Calculated properties

Task: estimate the r2SCAN+rVV10 result for a surface N atom (bonded to 2 H and Si, and to Hf of the adsorbate; 0.1 Å above the adsorbate-free surface's top heavy atom) beside the adsorbed product of the step N-Hf(NH2)2(NEtMe)* + NH3 → N-Hf(NH2)3* + HNEtMe (earlier: Hf(NEtMe)4 binds at N-H and loses NEtMe as HNEtMe, then NH3 replaces the grafted group's NEtMe with NH2, releasing HNEtMe (twice)) on (0001) face of beta-Si3N4 bearing 6.0 NH2 and 6.0 NH species per square nanometre (coverage 0.67 per nm²) (remark: the product may have lower forms).
Answer: shortest N-H bond distance 1.01 Å, maximum N–H bond length 1.02 Å, N-Si bond distance 1.76 Å and N–Hf bond length to the adsorbate 2.53 Å